Simulation summary

Formula & Space group & System & Theory & Remark & Transverse orbital magnetoresistance Δρ/ρ at Bλ = 100 T nm (averaged over three axes) [%] & Transverse orbital magnetoresistance Δρ/ρ at Bλ = 1000 T nm (averaged over three axes) [%] & Three-axis-averaged longitudinal orbital magnetoresistance at Bλ = 100 T·nm [%] & Three-axis-averaged longitudinal orbital magnetoresistance at Bλ = 1000 T·nm [%] \\
\hline
Sc3P2 & Pnma & r2SCAN structure, axes b < a < c & LAK + Boltzmann transport with a constant mean free path & not checked against measurements & 1.2 & 44 & 0.48 & 15 \\
T2-phase Ta$_{5}$GeB$_{2}$ & - & DFT-r2SCAN optimised crystal structure & LAK + Boltzmann transport with a constant mean free path & not checked against measurements & 2.1 & 58 & 0.68 & 10 \\
Be1 Pd2 & I4/mmm & DFT-r2SCAN optimised crystal structure & PBEsol + Boltzmann transport with a constant mean free path & not checked against measurements & 0.42 & 15 & 0.12 & 3.9 \\
zeta′-Au$_{5}$Sn & - & DFT-r2SCAN optimised crystal structure & LAK + Boltzmann transport with a constant mean free path & not checked against measurements & 2.1 & 51 & 1.1 & 30 \\
Ga9 Ni13 & C2/m & relaxed using the r2SCAN functional, b the shortest axis and a the longest & r²SCAN with spin–orbit coupling + Boltzmann transport with a constant mean free path & not checked against measurements & 2.7 & 63 & 1.4 & 24 \\
Bi3 Ni1 & Pnma & r2SCAN-relaxed structure, b < a < c & LAK + Boltzmann transport with a constant mean free path & not checked against measurements; without dispersion, so weakly bound layers or chains may lie too far apart & 3.2 & 72 & 1.6 & 23 \\
La1 Li1 Sn2 & Cmcm & structure optimized with r2SCAN, axes chosen so that b > a > c & r²SCAN with spin–orbit coupling + Boltzmann transport with a constant mean free path & not checked against measurements & 3.7 & 76 & 2.8 & 42 \\
As1 Cu1 Ge1 Zr1 & P4/nmm & DFT-r2SCAN optimised crystal structure & r²SCAN + Boltzmann transport with a constant mean free path & not checked against measurements & 4.1 & 130 & 2.4 & 68 \\
Ga3 Pd5 & Pbam & structure optimized with r2SCAN, axes chosen so that b > a > c & r²SCAN with spin–orbit coupling + Boltzmann transport with a constant mean free path & not checked against measurements & 2.8 & 59 & 1.3 & 19 \\
B1 Ca1 Ni4 & P6/mmm & DFT-r2SCAN optimised crystal structure & r²SCAN + Boltzmann transport with a constant mean free path & not checked against measurements & 1.6 & 45 & 0.44 & 8.6 \\
CsCl-type MgPd & - & DFT-r2SCAN optimised crystal structure & PBEsol + Boltzmann transport with a constant mean free path & not checked against measurements; the lattice has imaginary phonons at 295 K in one or more functionals & 1.8 & 30 & 0.15 & 1.7 \\
Be3 Ta1 & R$\bar{3}$m & DFT-r2SCAN optimised crystal structure & PBEsol + Boltzmann transport with a constant mean free path & not checked against measurements & 1.8 & 51 & 1.0 & 26 \\
B2 Ir6 Sn5 & P$\bar{6}$2m & DFT-r2SCAN optimised crystal structure & LAK + Boltzmann transport with a constant mean free path & not checked against measurements & 3.6 & 99 & 2.1 & 33 \\
rock-salt LaTe & Fm-3m & r2SCAN structure & r²SCAN with spin–orbit coupling + Boltzmann transport with a constant mean free path & not checked against measurements; without dispersion, so weakly bound layers or chains may lie too far apart & 0.46 & 10 & 0.24 & 1.9 \\
TaNi3 & Pmmn & r2SCAN structure, axes a < c < b & r²SCAN with spin–orbit coupling + Boltzmann transport with a constant mean free path & not checked against measurements & 1.0 & 34 & 0.26 & 5.7 \\
Ni3 Si4 Zr2 & Cmce & structure optimized with r2SCAN, axes chosen so that b > c > a & HSE06 + Boltzmann transport with a constant mean free path & not checked against measurements & 1.7 & 47 & 0.70 & 15 \\
Co6 Ge6 Zr1 & P6/mmm & DFT-r2SCAN optimised crystal structure & r²SCAN with spin–orbit coupling + Boltzmann transport with a constant mean free path & not checked against measurements & 1.7 & 41 & 0.57 & 14 \\
cubic Laves phase TaBe$_{2}$ & - & DFT-r2SCAN optimised crystal structure & PBEsol + Boltzmann transport with a constant mean free path & not checked against measurements & 1.0 & 39 & 0.47 & 13 \\
Ru1 Y3 & Pnma & structure optimized with r2SCAN, axes chosen so that b > a > c & HSE06 + Boltzmann transport with a constant mean free path & not checked against measurements & 5.0 & 110 & 3.0 & 48 \\
Sn3 Zr5 & P6$_{3}$/mcm & DFT-r2SCAN optimised crystal structure & HSE06 + Boltzmann transport with a constant mean free path & not checked against measurements & 1.7 & 42 & 0.67 & 14 \\
Nb1 Ni1 Te5 & Cmcm & relaxed using the r2SCAN functional, a the shortest axis and c the longest & HSE06 + Boltzmann transport with a constant mean free path & not checked against measurements; without dispersion, so weakly bound layers or chains may lie too far apart & 2.9 & 68 & 1.2 & 13 \\
Ga1 Li1 Mg2 & Fm$\bar{3}$m & DFT-r2SCAN optimised crystal structure & LAK + Boltzmann transport with a constant mean free path & not checked against measurements & 2.5 & 78 & 1.4 & 29 \\
Ga2 Y1 & P6/mmm & DFT-r2SCAN optimised crystal structure & HSE06 + Boltzmann transport with a constant mean free path & not checked against measurements; the lattice has imaginary phonons at 295 K in one or more functionals & 0.64 & 24 & 0.26 & 12 \\
B4 Re1 Y1 & Pbam & structure optimized with r2SCAN, axes chosen so that b > a > c & PBEsol + Boltzmann transport with a constant mean free path & not checked against measurements & 2.8 & 63 & 1.1 & 19 \\